First-principles data

gas-phase reaction WF6 + SiH3NHSiH3 → W(N(SiH3)2)F5 + HF, second reactant: a molecular model of an imide bridge; surface modeled: silicon nitride
functional: PBE0-D3(BJ)//ωB97X-D3(BJ)
remark: not checked against measurements
activation enthalpy at 298 K (from separated reactants, singlet path): 102.1 kJ/mol

the gas-phase abstraction Ir(EtCp)(cod) + H → Ir(cyclo[CH2CH2CHCHCH2CHCHCH])(EtCp) + H2, cod: 1,5-cyclooctadiene
functional: PW6B95-D3(BJ)//ωB97X-D3(BJ)
remark: the same calculation in ωB97M-V missed its lab check on activation energies
activation enthalpy at 298 K (from separated reactants, doublet path): 3.8 kJ/mol

vapor-phase ligand metathesis of WOCl4 with Si2H6 giving WH(O)Cl3 and SiH3SiH2Cl
functional: CCSD(T)//ωB97X-D3(BJ)
remark: not checked against measurements; part of the path wasn't followed, so the barrier may be higher; its basis overbinds saddles with such heavy atoms, so the barrier is probably too low
activation enthalpy at 298 K (from separated reactants, singlet path): 73.8 kJ/mol

gas-phase reaction WOCl4 + SiH4 → W(O)HCl3 + SiH3Cl
functional: ωB97M(2)//PBE0-D3(BJ)
remark: not checked against measurements
activation enthalpy at 298 K (one step, from separated reactants): 77.8 kJ/mol

gas-phase reaction Al(CH3CH(CH3)O)(CH3)2 + Si(NH2)4 → Al(CH3CH(CH3)O)(CH3)(NH2) + Si(CH3)(NH2)3, second reactant: a molecular model of an amino group; surface modeled: silicon nitride
functional: PW6B95-D3(BJ)//ωB97X-D3(BJ)
remark: not checked against measurements; another of the model's groups binds in the highest saddle, which may lie too low
activation enthalpy at 298 K (from separated reactants, singlet path): 16.8 kJ/mol

gas-phase abstraction Ru(C6H6)(chd) + Cl → Ru(cyclo[CH2CHCHCHCHCH])(C6H6) + HCl, chd: 1,3-cyclohexadiene
functional: ωB97M-V//ωB97X-D3(BJ)
remark: this method missed its lab check on activation energies; the saddle lies below the separated products
activation enthalpy at 298 K (from separated reactants, doublet path): -81.6 kJ/mol

gas-phase reaction between PtCl2(CO)2 and atomic H yielding PtCl(CO)2 and HCl by abstraction
functional: CCSD(T)//ωB97X-D3(BJ)
remark: the same calculation in ωB97M-V missed its lab check on activation energies; strong spin-orbit coupling is left out; its basis overbinds saddles with such heavy atoms, so the barrier is probably too low
activation enthalpy at 298 K (from separated reactants, doublet path): -45.2 kJ/mol

gas-phase reaction Zn(NMe2)2 + H2O → Zn(NMe2)(OH) + HNMe2
functional: CCSD(T)//PBE0-D3(BJ)
remark: not checked against measurements; the saddle lies below the separated products; the reactants first form a complex; the barrier from the reactants' complex may be much higher
activation enthalpy at 298 K (one step, from separated reactants): -29.6 kJ/mol